At the BLYP level, HfZrVSe6 (P3m1, trigonal) shows a total magnetic moment per atom of 0.21 μB per atom.
According to PBEsol, Mn3GaN (Pm-3m, cubic) (+0.5% biaxial strain in the (001) plane) has a total magnetic moment per atom of 0.60 μB per atom.